DFT results

When a vanadium-for-Ti substitution in TiTaN₂ [I4₁/amd] (an ordered alloy) is calculated with DFT (r2SCAN), the net Bader charge of vanadium is 1.51 e, the local magnetic moment on V is 1.85 μB, the defect relaxation volume is 0.3 Å³ and the minimum V-N distance is 2.15 Å.